Calculated properties

Y3Ru3Ga8 (space group C2/m); HISS; density of states within about 0.4 eV of the Fermi level: 0.358 states/eV per atom